First-principles data

harmonic transition-state theory on optB88-vdW//rev-vdW-DF2 run on reaction HI* + F* → HF* + I* on Ru(0001) precovered with 11.8 O per nm², periodic surface cell of 1.02 square nanometres (remark: the same calculation in rev-vdW-DF2 missed its lab check on clean surfaces' barriers; the barrier may be too low, as DFT didn't follow the whole path; DFT didn't follow the whole path) finished: log10 of the forward rate constant in s⁻¹ at 200 °C, per site at unit coverages = 6.5, log10 of the forward rate constant in s⁻¹ at 300 °C, per site at unit coverages = 7.6, log10 of the forward rate constant in s⁻¹ at 400 °C, per site at unit coverages = 8.3, log10 of the reverse rate constant in s⁻¹ at 300 °C, per site at unit coverages = -2.7
harmonic transition-state theory on rev-vdW-DF2 run on Mo(CH3C(O)CHC(CH2)O)* → Mo* + CH3C(O)CHC(CH2)O* on Mo(321) (remark: this method missed its lab check on barriers) finished: log10 k_f(200 °C) in s⁻¹ = 3.5, log10 k_f(300 °C) in s⁻¹ = 5.1, log10 k_f(400 °C) in s⁻¹ = 6.2, log10 of the reverse rate constant in s⁻¹ at 300 °C, per site at unit coverages = 5.5